Within r2SCAN, cubic LuNi₇O₁₂ (space group Im-3, cubic) is found to have a mean density of states in a window of roughly ±0.4 eV centred on EF of 0.327 states/eV per atom, a degree of spin polarisation around EF of -7.96 % and a highest spin magnetic moment among all atomic sites of 0.953 μ_B.
Within HSE06, trigonal BaO₆PtRu (space group P-31c, trigonal) is found to have a calculated Eg of 0.0 eV.
Within BEEF-vdW, Fe2Ni (space group Immm) (-1% biaxial strain in the (010) plane) is found to have a magnetic moment per atom of 1.9 Bohr magnetons per atom.
Within HSE06, Sn2Se3 (space group R-3m) (remark: doubtful: it includes the strain energy of another functional's geometry) is found to have an enthalpy of formation of -0.3 eV/atom.
Within HSE06, orthorhombic scandium(III) sulfide (Sc₂S₃) (space group Fddd, orthorhombic) is found to have an atomic volume of 21 A^3/atom.
cubic AlNbO₆Pb₂ (space group Fm-3m, cubic) was studied in DD-RSH-CAM, where its calculated Eg equals 4.5 eV.
Within PBEsol, orthorhombic CoMoRu (space group Amm2, orthorhombic) (-0.5% (001) biaxial strain) is found to have an atomic volume of 13 A^3/atom.
Y2PtZn (space group P4/mmm) was studied in r2SCAN, where its elastic stiffness constant C13 equals 58.25 GPa, its elastic stiffness constant C33 equals 116.9 GPa, its elastic stiffness constant C44 equals 39.73 GPa, its ν (Hill average) equals 0.299, its longitudinal wave speed cL in a polycrystal equals 4.057 km s⁻¹ and its transverse acoustic velocity vT in polycrystalline form equals 2.170 km s⁻¹.
Within MS0, trigonal CV₂ (space group P-3m1, trigonal) is found to have a mean density of states in a window of roughly ±0.2 eV centred on EF of 0.413 states/eV per atom and a Fermi velocity averaged over the Fermi surface of 2.341 10⁵ m/s.
Within SevenNet-l3i5 (machine-learned potential), trigonal BeSeTeZn (space group P3m1, trigonal) is found to have an enthalpy of formation of -0.5 eV/atom.
RuAgCu2 (space group P2/m) was studied in MACE-MPA-0 (machine-learned potential), where its minimum optical phonon frequency ω_min at the Γ point (imaginary modes negative) equals 53.70 cm⁻¹.
Within HSE12s, cubic AuRh₇ (space group Fm-3m, cubic) (remark: without LO-TO splitting) is found to have a top zone-centre optical mode of 245 cm⁻¹.
Within r2SCAN, Y3Al3Ta2O14 (space group C2) is found to have a hole effective mass (harmonic mean over directions) of 2.525 mₑ.
Ta5Cr2 (space group R-3m) (-1.5% biaxial strain in the (0001) plane) was studied in WC, where its calculated Eg equals 0.0 eV.
Within r2SCAN, tetragonal Fe₂Hf₃Ni (space group P4/mmm, tetragonal) is found to have a unit-cell parameter a of 3.114 Å, a lattice parameter c of 9.542 Å, a density ρ of 12.67 g/cm³ and a mean NN distance of 2.710 Å.
Within MACE-MPA-0 (machine-learned potential), tetragonal Ga₃Ni₂Sc₆Sn (space group I4mm, tetragonal) is found to have an enthalpy of formation of -0.6 eV/atom.
Within r2SCAN, tetragonal CuPd₂Zr (space group I4/mmm, tetragonal) (-4.5% (110) biaxial strain) is found to have a mean density of states in a window of roughly ±0.2 eV centred on EF of 0.405 states/eV per atom, a Fermi velocity averaged over the Fermi surface of 4.891 10⁵ m/s, an elastic strain energy of 67.65 meV atom⁻¹ and an average in-plane stress (σxx + σyy)/2 (tensile > 0) of -15.32 GPa.
Within HSE06+D3(BJ), trigonal ordered CrS₁.₅Se₀.₅ (space group P3m1, trigonal) ((0001) plane strained biaxially by +1%, remaining dimensions unchanged) is found to have a calculated Eg of 0.5 eV.
tetragonal manganese mononitride (MnN) (space group I4/mmm, tetragonal) (-2% (100) biaxial strain) was studied in PBEsol+SOC, where its mean density of states in a window of roughly ±0.4 eV centred on EF equals 0.598 states/eV per atom, its highest spin magnetic moment among all atomic sites equals 2.780 μ_B and its magnitude of the largest atomic orbital magnetic moment equals 0.003 μ_B. When unstrained MnN (θ, tetragonally distorted rocksalt, I4/mmm) is measured, the ordered moment is 3.3 μB (for Mn, 298 K, neutron powder diffraction).
Within r2SCAN+SOC, orthorhombic ordered TaGa₀.₇₅Al₀.₂₅ (space group Pmm2, orthorhombic) is found to have a mean density of states in a window of roughly ±0.2 eV centred on EF of 0.209 states/eV per atom.
Within PBEsol, orthorhombic Co₂NiRh (space group Pmm2, orthorhombic) (+0.75% (001) biaxial strain) is found to have an atomic volume of 11 A^3/atom.
tetragonal Al₅NiRh₄ (space group P4/mmm, tetragonal) was studied in r2SCAN, where its mean density of states in a window of roughly ±0.2 eV centred on EF equals 0.344 states/eV per atom.
Within PBEsol, tetragonal NiPdSn₂ (space group P4mm, tetragonal) (+1.5% (001) biaxial strain) is found to have a mean density of states in a window of roughly ±0.2 eV centred on EF of 0.383 states/eV per atom, a Fermi velocity averaged over the Fermi surface of 6.037 10⁵ m/s, an elastic strain energy of 4.921 meV atom⁻¹ and an average in-plane stress (σxx + σyy)/2 (tensile > 0) of 2.948 GPa.
Within LDA, Sc5CoGa4 (space group P4/mmm) (-1% biaxial strain in the (001) plane) is found to have a mean density of states in a window of roughly ±0.2 eV centred on EF of 0.505 states/eV per atom, a degree of spin polarisation around EF of -1.57 % and a highest spin magnetic moment among all atomic sites of 0.531 μ_B.
MnIrO4 (space group Pmc21) was studied in HSE06+D3(BJ) (remark: doubtful), where its highest spin magnetic moment among all atomic sites equals 3.255 μ_B.
Within SOGGA11, orthorhombic CuGe₂SSe₂ (space group Imm2, orthorhombic) is found to have an atomic volume of 18 A^3/atom.
Within MACE-MPA-0 (machine-learned potential), tetragonal AsMnSrZn (space group P4/nmm, tetragonal) is found to have a minimum optical phonon frequency ω_min at the Γ point (imaginary modes negative) of 33.92 cm⁻¹.
orthorhombic Ni₂Y₂Zn (space group Immm, orthorhombic) (under +2.25% shear between [100] and [010]) was studied in vdW-DF2, where its mean density of states in a window of roughly ±0.2 eV centred on EF equals 0.709 states/eV per atom.
Hf2O (space group P42/mnm) was studied in r2SCAN+SOC, where its mean density of states in a window of roughly ±0.2 eV centred on EF equals 0.397 states/eV per atom.
rhombohedral PtSr₂ (space group R-3m, rhombohedral) was studied in PBEsol, where its mean density of states in a window of roughly ±0.2 eV centred on EF equals 0.393 states/eV per atom and its Fermi velocity averaged over the Fermi surface equals 4.700 10⁵ m/s.
Within PBEsol, Gd2Pd6In (space group P-3m1) is found to have a minimum optical phonon frequency ω_min at the Γ point (imaginary modes negative) of 60.99 cm⁻¹.
Within RPA@PBEsol, tetragonal H₄Na₂Ni (space group I4/mmm, tetragonal) (remark: doubtful: it includes the strain energy of another functional's geometry) is found to have an enthalpy of formation of -0.1 eV/atom.